Computed values

Within LAK on r²SCAN geometries, a Zn atom (bonded to 4 O at 1.94 to 2.02 Å) in amorphous In-Zn oxide (In:Zn = 1:2) (defect-free, quenched sample 7) (remark: such values missed their lab check; a learned potential made the glass) is found to have a ⁶⁷Zn quadrupole coupling constant (C_Q) of 24.5 MHz.

A Zn atom (bonded to 4 O; 3.89 Å from the defect) at an O vacancy (charge +2; the missing O was bonded to 1 Ga and 3 Zn; nearest metals Zn at 1.8 Å, Zn at 2.1 Å, Zn at 2.3 Å, Ga at 2.5 Å and Zn at 3.2 Å) in amorphous Ga-Zn mixed oxide with a molar Ga-to-Zn ratio of 1:5 was studied in DFT (r2SCAN) (remark: such values missed their lab check; a learned potential made the glass), where its ⁶⁷Zn quadrupole coupling constant (C_Q) equals -25.1 MHz and its EFG asymmetry parameter η equals 0.56.